Simulation summary

| Formula | Symmetry | Case | Functional | Remark | Result |
|---|---|---|---|---|---|
| MgIn | P4/mmm | - | DFT (PBE) | - | DOS within ~0.2 eV of E$_F$ 0.392 states/eV per atom; average v$_F$ 12.98 10⁵ m/s |
| VNbC$_2$ | R$\bar{3}$m | - | DFT (PBE) | - | DOS within ~0.2 eV of E$_F$ 0.442 states/eV per atom; average v$_F$ 4.761 10⁵ m/s |
| NiPtGeSi | Pmn2$_1$ | - | r2SCAN meta-GGA | - | DOS within ~0.2 eV of E$_F$ 0.283 states/eV per atom |
| IrNiSi2 | Pmc21 | - | r2SCAN meta-GGA | - | DOS within ~0.2 eV of E$_F$ 0.316 states/eV per atom |
| TaMoSe2S2 | Cm | sheet, 1 layer | r2SCAN+rVV10 | - | DOS within ~0.2 eV of E$_F$ 0.474 states/eV per atom |
| zirconium diarsenide (ZrAs$_2$) | Pnma | (001) surface plane, 18.2 Å slab | DFT-LDA | doubtful | DOS within ~0.2 eV of E$_F$ 0.093 states/eV per atom |
| (001)-oriented Ni$_2$Cu$_3$ surface | C2/m | 4.0 Å slab | DFT (PBEsol) | doubtful | DOS within ~0.2 eV of E$_F$ 1.550 states/eV per atom |
| Zr$_4$CN$_3$ | C2/m | - | DFT (PBEsol) | - | DOS within ~0.2 eV of E$_F$ 0.292 states/eV per atom |
| (0001)-oriented C40 niobium disilicide surface | P6$_4$22 | 11.0 Å slab | DFT (PBE) | - | DOS within ~0.2 eV of E$_F$ 0.788 states/eV per atom |
| Au2NdSi2 | I4/mmm | - | r2SCAN meta-GGA | not the ground state | DOS within ~0.2 eV of E$_F$ 0.670 states/eV per atom; spin polarisation of the electronic states near the Fermi level 60.15 %; largest local spin magnetic moment μ$_{spin}$ 2.837 μ_B |
| Nb$_2$AsP | Imm2 | - | r2SCAN meta-GGA | - | DOS within ~0.2 eV of E$_F$ 0.160 states/eV per atom; average v$_F$ 3.286 10⁵ m/s |
| CaBi2 | - | (001) film, about 9 Å thick, with Sr for the outermost Ca | vdW-DF-cx | doubtful | DOS within ~0.2 eV of E$_F$ 0.447 states/eV per atom |
| Na2CoRuO4 | C2/m | - | DFT (PBEsol) | - | DOS within ~0.2 eV of E$_F$ 0.690 states/eV per atom; spin polarisation of the electronic states near the Fermi level -72.63 %; largest local spin magnetic moment μ$_{spin}$ 2.612 μ_B |
| CdSnS$_3$ | R3m | freestanding sheet, 2-layer | DFT-LDA | - | DOS within ~0.2 eV of E$_F$ 0.264 states/eV per atom |
| transjordanite (dinickel phosphide) | - | - | r2SCAN meta-GGA | - | DOS within ~0.2 eV of E$_F$ 0.554 states/eV per atom |
| (100)-oriented Hf$_5$C$_2$N$_3$ surface | R$\bar{3}$m | 11.1 Å slab | DFT (PBE) | - | DOS within ~0.2 eV of E$_F$ 0.315 states/eV per atom |